DFT results

According to DFT (r2SCAN), Hf3Zr2TaN6 (C2/m) has a states at Fermi level with spin-orbit coupling of 0.33 per eV per atom and a cohesive energy with spin-orbit coupling of 7.21 eV/atom.
At the DFT (r2SCAN) level, CaPd14Bi (P4/mmm) shows a states at Fermi level with spin-orbit coupling of 1.13 per eV per atom.